Calculated properties

Calculations on the (101) surface of LiAgAl2Se4 [I-4] (against: water) with HSE06, as a correction to r2SCAN+rVV10 (remark: from the mean of two faces 0.5 eV apart; about 0.4 eV less on a face of like energy) yield an ionization energy (HSE06) of 6.54 eV and an electron affinity (EA) from the HSE06 hybrid functional of 3.35 eV.